{"formula": "tetragonal SiO2", "sg": "P41212, No. 92", "case": "α-cristobalite structure, in tension along [100], other stresses relaxed", "xc": "DFT (r2SCAN)", "remark": "on a k-mesh that may miss the band edges", "theoretical band gap at 30% tensile strain [eV]": 3.19, "theoretical band gap at 32.5% tensile strain [eV]": 2.78, "theoretical band gap at 35% tensile strain [eV]": 2.38, "theoretical band gap at 36.7% tensile strain [eV]": 2.11, "theoretical band gap at 37.1% tensile strain [eV]": 2.05, "theoretical band gap at 37.5% tensile strain [eV]": 2.01}